Calculated properties

BaY2ZnO5 (space group Pnma) by DFT (r2SCAN) → modulus of elasticity in shear 68 GPa, Young's modulus E 175 GPa
cubic perovskite CaCsH$_{3}$ by DFT (r2SCAN) → modulus of elasticity in shear 21 GPa, Young's modulus E 49 GPa
Fe$_{2}$Ge$_{2}$Sr (space group C2/m, no. 12) by DFT (r2SCAN) → modulus of elasticity in shear 48 GPa, Young's modulus E 116 GPa
Cr$_{5}$Ga (space group Cmmm, no. 65) by DFT (r2SCAN) → modulus of elasticity in shear 114 GPa, Young's modulus E 255 GPa
InPd$_{4}$Si (space group Pnma, no. 62) by DFT-PBEsol → modulus of elasticity in shear 34 GPa, Young's modulus E 95 GPa
ordered Ga$_{0.5}$Al$_{0.5}$Sb (space group I$\bar{4}$2d, no. 122) by r2SCAN+rVV10 → modulus of elasticity in shear 33 GPa, Young's modulus E 84 GPa
Mn5Fe4O12 (space group P-1) by r2SCAN+U → modulus of elasticity in shear 59 GPa, Young's modulus E 157 GPa
Fe3GaSi2 (space group P-3m1) by DFT (r2SCAN) → modulus of elasticity in shear 142 GPa, Young's modulus E 359 GPa